DFT results

Crystal	Space group	Case	Method	Remark	Result	lab value
trigonal HfPdGe	P31m, #157	Sb replacing Ge (next to 6 Hf and 3 Pd), 1 out of 9	r²SCAN+SOC	-	density of electronic states g(E) within roughly 0.4 eV on either side of the Fermi level 0.316 states/eV per atom	-
CsSnFBr2	P-1	neutral Cs vacancy, 30-atom cell	r²SCAN+rVV10	-	net μ_spin per cell 1 μB; largest local magnetic moment (spin contribution) 0.132 μB	-
rock-salt CrN	Fm-3m	-	DFT (r2SCAN)	not the ground state	lattice parameter a 4.182 Å	a = 4.15 Å (B1-NaCl, bulk)
orthorhombic BSe	Fmm2, #42	sheet, thickness 1 layer	DFT (LDA)	-	E_vac − E_VBM 5.90 eV	-
triclinic Cd₈Mg₂SeSTe₈	P1, #1	-	DFT (r2SCAN)	-	theoretical band gap E_g 1.32 eV	-
monoclinic Zn₆S₅Se(100) surface	C2, #5	5.7 Å thick	hybrid DFT (HSE06)	-	theoretical direct gap E_g,dir 3.341 eV	-
rhombohedral BaNiF₆	R-3m, #166	-	HISS+SOC	-	theoretical band gap E_g 5.05 eV	-
cubic Ta₃Zn₂N(001) surface	P4₁32, #213	6.9 Å thick	hybrid DFT (HSE06)	-	theoretical band gap E_g 0.00 eV	-